First-principles data

Calculations on the H_i-V_N complex in wurtzite AlN (charge +1, spin 1/2, about C1 symmetry, nucleus: Al with 1 H at 1.76 Å and 3 N at 1.84 to 1.88 Å, 3.37 Å from the atom with the most spin) with PBEsol on HSE06 geometries (remark: this charge is never the stable one) yield a ²⁷Al quadrupolar coupling constant of 16.2 MHz and a spin density integrated over the atom's Voronoi cell of 0.015 electrons.
Calculations on the N_O-C_Al complex in corundum (Al2O3) (charge +1, spin 1/2, about C1 symmetry, nucleus: Al with 5 O at 1.76 to 2.06 Å and 1 N at 2.13 Å, 2.13 Å from the atom with the most spin) with DD-PBE0 on HSE06 geometries (remark: this charge is never the stable one) yield a ²⁷Al quadrupolar coupling constant of -6.55 MHz and a spin density integrated over the atom's Voronoi cell of -0.005 electrons.